First-principles data

Within MN15-L, Sc2AuGa3 (P3m1) (+5.4% shear strain between [0001] and [11-20]) is found to have a theoretical band gap of 0.00 eV.

Within mTASK, K6Fe2O5 (Cm) (+1.6% uniaxial strain along [001]) is found to have a theoretical band gap of 3.62 eV.